{"compound": "orthorhombic ordered BaSe0.25S0.5Te0.25", "space_group": "Pmmm, orthorhombic", "system": "+1% [001] uniaxial strain", "method": "N12", "computed band-gap energy [eV]": 1.84}